Computed values

DFT (PBEsol) predicts that CrHfC (P3m1, no. 156) has a formation energy of -0.30 eV/atom.